Simulation summary

crystal & system & functional & remark & XPS chemical shift of Y 3d5/2 from the substrate component [eV] \\
\hline
bare (111) surface of cubic bixbyite Y$_2$O$_3$ & surface Y atom (bonded to 5 O, and to Cl of the adsorbate; 1.1 Å below the adsorbate-free surface's top heavy atom; Y-O 2.17 to 2.31 Å, Y-adsorbate Cl 2.74 Å; one of 4 alike) beside reacted HfCl4 (split into Cl3Hf (on O and Y) and Cl (on Y)), surface coverage 0.52 nm⁻² & HSE06 ΔSCF on r2SCAN+rVV10 geometries & its lab check passed, but had no case like this; other products may be lower; less sure for a transition metal in a compound & 0.14 \\